Compound & Symmetry & Case & Theory & Volume [Å³ per atom] \\
\hline
KBa$_{2}$O$_{6}$Br & R$\bar{3}$, #148 & - & HSE06 & 15 \\
ordered Ba$_{1.5}$Sr$_{0.5}$GeO$_{3}$ & P$\bar{3}$m1, #164 & (10$\bar{1}$0) plane strained biaxially by +2% & HSE06 & 19 \\
Be$_{8}$CoIrAl$_{2}$ & P$\bar{4}$m2, #115 & - & PET-OMAD-S (machine-learned potential) & 9 \\
Fe$_{2}$Si & P$\bar{3}$m1, #164 & ferromagnetic & LDA & 10 \\
CrMoMn$_{2}$Rh$_{12}$ & I4/mmm, #139 & - & PBEsol & 13 \\
MgHg$_{2}$Hf$_{3}$Ti$_{3}$Ag$_{3}$ & Cmm2, #35 & under uniaxial strain of +0.5% in the [010] direction & PBEsol & 19 \\
ordered InAs$_{0.5}$P$_{0.5}$ & Imm2, #44 & - & PET-OMAD-S (machine-learned potential) & 21 \\
ordered HgBeSe$_{0.5}$Te$_{1.5}$ & P3m1, #156 & - & PBE0 & 27 \\
CaAuAs & P$\bar{6}$m2, #187 & - & PBEsol+D3(BJ) & 21 \\
PbB$_{2}$S$_{4}$ & I422, #97 & - & r2SCAN & 19 \\
ScInS2 & R3m & at 3 GPa & vdW-DF2 & 24 \\
KClF$_{6}$ & R$\bar{3}$m, #166 & - & HSE06 & 16 \\